DFT results

BeCdGe2Sb4 [I-4] by r²SCAN -> theoretical energy gap 0.1 eV
NdZnBi$_{2}$ [P4/nmm] by r2SCAN+rVV10 -> formation energy -0.5 eV atom⁻¹
BaGe$_{2}$P$_{2}$ [P4$_{2}$mc] by r2SCAN+rVV10 -> formation energy -0.6 eV atom⁻¹
HfTi$_{4}$Te$_{10}$ [P-3m1] by r2SCAN+rVV10 -> shear modulus of elasticity 21 GPa, Young's modulus (Y) 51 GPa
clinopyroxene MgGeO3 [C2/c] by r2SCAN, Reuss's bound at 300 K -> bulk modulus in the Reuss approximation at T = 300 K from the r2SCAN meta-GGA 116.1 GPa [expt.: bulk modulus = 131 GPa (high-clinoenstatite, elastic wave velocity)]
Zr$_{2}$NbC$_{2}$ [C2/m] by r²SCAN -> phonon-limited resistivity at 300 K along the most conductive direction (r2SCAN, with any spin-orbit correction) 32.48 μΩ-cm
AgCuZnSnTe$_{4}$ [I-4] by HSE -> theoretical energy gap 0.4 eV
MnSn$_{3}$ [P-1] by r²SCAN -> ρ 7.05 g cm⁻³, energy relative to the most stable decomposition products 127 meV per atom, cohesion energy 3.15 eV atom⁻¹, electronic DOS g(E$_{F}$) 0.48 per eV per atom